Calculated properties

compound & symmetry & functional & remark & result \\
\hline
ClCrMnTe$_{2}$ & R3m & r²SCAN+rVV10 & the magnetic order is undecided & max. atomic moment 4.38 μ_B; magnetization 0.74 T; energy of the lowest non-ferromagnetic order relative to the ferromagnetic state 0.5 meV per magnetic atom \\
MgPd2In & Fm-3m & PBEsol & - & formation energy per atom -0.7 eV/atom \\
antifluorite Be2B & Fm-3m & PBE & - & total magnetic moment per atom 0.0 μB per atom \\
In$_{2}$(CH$_{3}$)$_{4}$(B$_{12}$H$_{12}$) & C2/m & r²SCAN+rVV10 & - & mass density 1.94 g/cm3; E$_{coh}$ per atom 4.15 eV/atom \\
LuCl$_{3}$ (lutetium(III) chloride) & Fm$\bar{3}$m & r2SCAN & - & electronic dielectric constant 5.53 \\
LaB3O6 & C2/c & r2SCAN & - & total magnetic moment per atom 0.0 μB per atom \\
lutetium copper sulfide LuCuS$_{2}$ & Pnma & r²SCAN+D4 & - & effective mass of electrons 0.69 m0 \\
hafnium titanium thallium carbide Hf$_{4}$Ti$_{2}$TlC & R3m & the learned potential PET-MAD, at its own relaxed structure and not DFT's & - & mean atomic volume of the MLFF-optimized structure 18.94 A^3/atom; MLIP formation energy (MLIP-relaxed structures) -0.308 eV/atom; MLIP energy above competing phases (MLIP-relaxed structures) 57 meV/atom \\